Formula  Case  Method  Remark  Result
gas-phase abstraction Rh(MeCp)(chd) + Br → Rh(cyclo[CH2CHCHCHCHCH])(MeCp) + HBr  chd: 1,3-cyclohexadiene  transition-state theory with Eckart tunneling on ωB97M-V//ωB97X-D3(BJ)  not checked against measurements; overstated, as the saddle lies below the reactants  log10 of the fraction of collisions leading to reaction at 100 °C (high-pressure limit) -2.1; log10 of the fraction of collisions leading to reaction at 200 °C (high-pressure limit) -2.3; log10 of the fraction of collisions leading to reaction at 300 °C (high-pressure limit) -2.4; log10 of the fraction of collisions leading to reaction at 400 °C (high-pressure limit) -2.4
MgZnO2(Pmc21):Ga_Mg 6.25%, 1.3×10²¹ cm⁻³  ordered alloy, periodically repeated neutral dopants, lattice constants fixed at the undoped r2SCAN values, no SOC  r2SCAN  the same calculation in HSE06 missed its lab check  optical effective mass along a of the undoped host in the rigid-band approximation at the same electron concentration 0.496 m₀; b-axis optical effective mass of the pure host with the Fermi level rigidly shifted to give the same electron density 0.516 m₀; rigid-band optical mass m*_opt along c of the undoped crystal at matched electron density 0.505 m₀
germanium (100) surface (2×1) whose dimers each carry one hydrogen atom and one OH group, with all the groups on the same side of the row  O atom (in HO4Ru; bonded to Ru, and to 2 Ge of the surface) of reacted RuO4 (turned into HO4Ru (with H from the slab, on Ge)), areal coverage of 0.78 per square nanometer  r2SCAN+rVV10  other products may be lower  bond distance R(O–Ru) 2.10 angstrom; length of the shortest bond from oxygen to surface germanium 1.83 angstrom; longest adsorbate–surface O–Ge bond 1.87 angstrom; height h above the top non-H atom of the adsorbate-free slab -0.9 angstrom
CH2OH adsorbate on the Si termination of HfSi(210) (axis convention b < c < a)  -  r2SCAN+rVV10//rev-vdW-DF2  the same calculation in rev-vdW-DF2 missed its lab check  formation energy taking CH4(g), H2O(g) and H2(g) as reference states 1.02 eV